{"formula": "the gas-phase dissociative electron attachment e⁻ + SnBr2I → SnBr2 + I⁻", "xc": "CCSD(T)//ωB97X-D3(BJ)", "remark": "not checked against measurements", "minimum energy thermochemically required for the reaction at 0 K [eV]": -2.16}
{"formula": "gaseous SeHEt⁻", "case": "doublet, in loosely held pieces, anion of: ethylhydridoselenium", "xc": "ωB97X-D3(BJ)", "remark": "the ion is at best metastable", "zero-point energy correction [eV]": 1.795}
{"formula": "AlMe2(OiPr) adsorbed on hydroxylated wurtzite ZnO(10-10), with 3.0 terminal OH, 3.0 bridging OH and 3.0 H2O per nm²", "case": "molecular adsorbate, areal density 0.75 nm⁻²", "xc": "r2SCAN+rVV10", "minimum Al-O distance between adsorbate Al and surface O [Å]": 1.84, "shortest O-H···O hydrogen bond length, from surface H to acceptor O [Å]": 1.48, "largest change in Al–O bond distance upon adsorption [Å]": 0.080, "largest change in Al–C bond distance upon adsorption [Å]": 0.046, "largest change in C–O bond distance upon adsorption [Å]": 0.010}
{"formula": "4H-silicon carbide", "case": "B on the C site paired with a vacancy on the C sublattice, 4H polytype, charge -1, on the C site with 4 Si at 1.89 Å, atom: Si with 2 C at 1.89 Å and 1 B at 1.99 Å, 1.8 Å from the defect", "xc": "r²SCAN", "net Bader charge on Si in the ground state [e]": 1.80, "change in Si Bader charge relative to the perfect crystal [e]": -0.93}
{"formula": "Ruddlesden-Popper Sr2TiO4", "case": "(001) film at +0.5% biaxial strain, space group I4/mmm", "xc": "r2SCAN+rVV10", "remark": "not checked against measurements", "⟨Sr–X⟩ bond length [Å]": 2.664, "shortest Sr bond length [Å]": 2.462, "ECoN(Sr)": 8.6, "maximum displacement d_max of Sr from its ideal site [Å]": 0.03, "⟨Ti–X⟩ bond length [Å]": 1.958, "shortest Ti bond length [Å]": 1.948}
{"formula": "bare rutile-phase TiO₂(110) slab", "case": "etch step Br2(g) → Br (on 1 O) + Br (on 1 Ti) (Br2 breaking its Br-Br bond), periodic surface cell, 1.15 nm² in area", "xc": "r2SCAN+rVV10", "remark": "sensitive to the slab's thickness", "Bader charge on the reacting Ti atom in the transition state [e]": 2.25, "Bader charge on the reacting O atom in the transition state [e]": -0.99}
{"formula": "O-vacancy defect in a-In-Ga-Zn-O of metal composition In:Ga:Zn = 1:3:6 (atomic)", "case": "154-atom supercell, sample 7", "xc": "HISS + transition-state theory with r2SCAN prefactors", "remark": "a learned potential made the glass; not checked against measurements", "log₁₀(D / cm² s⁻¹) in charge state +2 at 100 °C": -29.9, "log₁₀(D / cm² s⁻¹) in charge state +2 at 200 °C": -24.0, "log₁₀(D / cm² s⁻¹) in charge state +2 at 300 °C": -20.1, "log₁₀(D / cm² s⁻¹) in charge state +2 at 400 °C": -17.4}
{"formula": "HF-adsorbed α-cristobalite SiO₂(101) (0.6 molecules/nm² on a surface already bearing 4.9 F/nm²)", "case": "periodic surface cell, 1.63 nm² in area", "xc": "r2SCAN+rVV10", "remark": "a rebuilt layer, which a real surface needn't reach", "broken back-bond count per simulation cell": 1}
{"formula": "ZrO₂ in the monoclinic P21/c structure, cation sublattice 6.25% occupied by Mo and 3.12% vacant to compensate the dopant charge", "case": "zero pressure, one Zr₂₉Mo₂O₆₄ SQS", "xc": "r2SCAN+rVV10", "Bader charge of Mo (average) [e]": 2.83, "Bader charge of Zr (average) [e]": 2.68, "Bader charge of O (average) [e]": -1.30}
{"formula": "the aqueous equilibrium [In(H2O)6]³⁺ + C2H4O7P2⁴⁻ ⇌ [In(C2H5O7P2)(OH)(H2O)3]⁻ + 2 H2O", "case": "ligand, in any protonation state: 1-hydroxyethane-1,1-diphosphonate", "xc": "LC-ωPBE-D3(BJ)/SMD//B3LYP-D4 with no outer waters", "remark": "the same calculation in ωB97M-V/SMD missed its lab check; the method's mean absolute error on like measurements is 8.8 log units", "common logarithm of the equilibrium binding constant at 25 °C": 48.3}
{"formula": "gaseous Ta(NEtMe)2", "case": "name: bis(ethylmethylamido)tantalum", "xc": "r2SCAN-D4//ωB97X-D3(BJ)", "electronic energy difference E(quartet) − E(doublet) [eV]": 0.12}
{"formula": "P42/mnm phase of SnO₂ in which tungsten substitutes for 2.08% of the tin atoms (5.7×10²⁰ dopants per cm³)", "case": "periodic neutral impurities, r2SCAN lattice of the undoped host, spin-orbit coupling neglected", "xc": "r²SCAN", "remark": "not checked against measurements", "rigid-band EF − E_CBM of the pure host at equal electron concentration [eV]": 0.899, "rigid-band density of states at the Fermi level of the undoped host at the same electron concentration [per eV per cm³]": 1.2e+21}
{"formula": "B2 TiRe", "xc": "r2SCAN + SOC", "remark": "not checked against measurements", "squared Drude plasma energy [eV²]": 54.6}
{"formula": "Ruddlesden-Popper Ca2TiO4", "case": "(001) film at 0% biaxial strain, space group Pbca, the ideal Ruddlesden-Popper cell's axes a ≤ b, single domain at 0 K and fixed strain", "xc": "DFT-LDA", "remark": "the same calculation in r2SCAN+rVV10 missed its lab check", "lowest principal static dielectric constant": 17.5, "middle principal value of the diagonalised static permittivity tensor": 58.0, "largest principal component of the total (electronic + ionic) static dielectric tensor": 68.7}
{"formula": "gaseous In(NMe2)2", "case": "name: bis(dimethylamido)indium", "xc": "CCSD(T)//ωB97X-D3(BJ)", "remark": "not checked against measurements; a ground state's spin is unsure", "IE_ad [eV]": 6.38}
{"formula": "gas-phase reaction Ti(OiPr)4 + SiH4 → TiH(OiPr)3 + SiH3(OiPr)", "xc": "PBE0-D3(BJ)", "remark": "not checked against measurements", "ΔrH(298 K) [kJ mol⁻¹]": 73.1, "entropy of reaction at 298 K and 1 bar [J/(mol K)]": 62}